DFT results

RPBE gives an ordered alloy with Si on 1 of 8 N sites in aluminium nitride (P6_3mc, #186) (B4 parent lattice, cell formula Al8N7Si, cell symmetry P3m1, total charge 0, tensile axis [0001], uniaxial stress conditions) (remark: not checked against measurements; earlier instabilities weren't tested) an ideal tensile strength (ITS, first local maximum in true stress) of 21.1 GPa, an ε_eng at peak tensile stress of 10 % and a relative change in ideal tensile strength (ITS) compared with the undoped material of -40.5 %. HSE06 on r2SCAN geometries gives cubic elemental silicon (Fd-3m, #227) ([100] tensile deformation with full transverse and shear relaxation) (remark: the same calculation in r2SCAN missed its lab check; a rough estimate, from a coarse k-mesh) an ideal tensile strength estimated at the r2SCAN peak strain of 31.1 GPa.